Calculated properties

Within r2SCAN+rVV10, HNMe2 adsorbed on GaN(10-10), with one OH on each top Ga and one H on each top N (molecular adsorbate, areal density 1.01 nm⁻²) (remark: not checked against measurements) is found to have an adsorption energy (negative if bound) of -0.70 eV. Within rev-vdW-DF2, N₂H₄ on Mo(110) with 1.1 preadsorbed C₆H₆ per nm² (supercell area of 1.75 nm²) (remark: this method missed its lab check on clean surfaces) is found to have an adsorption energy (negative if bound) of -1.51 eV.